DFT results

We ran RPBE on diffusion of O along the (101̄2)[12̄10] symmetric tilt GB in hcp Ti (remark: the same calculation in r2SCAN missed its lab check; not relaxed in its magnetic state) and found that its segregation energy from its most stable site in bulk Ti (negative if bound) is -0.09 eV.